r2SCAN+rVV10 gives GaInS3 monolayer, α-In2Se3 structure, sulfur-gallium-sulfur-indium-sulfur from the bottom (the polar form is the one with its fourfold metal below, uniform polarization reversal at fixed lattice, at the transition state) (remark: not checked against measurements) a shortest Ga-S distance (Ga with 6 neighbors) of 2.37 Å, a longest Ga-S distance (Ga with 6 neighbors) of 2.83 Å, a shortest In-S distance (In with 4 neighbors) of 2.39 Å and a longest In-S distance (In with 4 neighbors) of 2.49 Å.